Simulation summary

Yb2O2Se (P-3m1) by HSE (remark: doubtful: two programs disagree under PBEsol; 4f levels left out) -> computed band gap 3.0 eV
alpha-Si3N4 (P31c), Re_{Si} defect (site 1 of 2), 1 of 12 replaced by HSE -> a 7.784 Å, length of lattice vector c 5.697 Å, ⟨d⟩ from the doped site to its 4 NNs 1.948 Å, ΔV/V (per-atom volumes) 3.063 %
CrSbS3 (Pnma), (001) slab, slab thickness = 6.3 Å by r²SCAN -> specific surface energy 0.2 J m-2
MgSr2S2Br2 (I4/mmm) by DD-RSH-CAM -> computed band gap 4.3 eV
Mo3Nb3CN5 (P3m1), B_{C} defect, 1 of 4 replaced by r2SCAN+D3(BJ)-ATM+SOC (remark: doubtful: it includes the strain energy of another functional's geometry) -> substitution energy E_sub 0.1 eV
α-Li2O, (311) slab, slab thickness = 13.8 Å by HSE -> IP 5.1 eV
TaSi2C3 (Cmc21), (110) slab, slab thickness = 4.9 Å by r2SCAN+SOC -> mean density of states in a window of roughly ±0.2 eV centred on EF 0.318 states/eV per atom
Pt2S2SeTe (Cm) by optB88-vdW (remark: doubtful: the average over energy may be far from the value at the Fermi level itself, and can even change the other way) -> mean density of states in a window of roughly ±0.4 eV centred on EF 0.227 states/eV per atom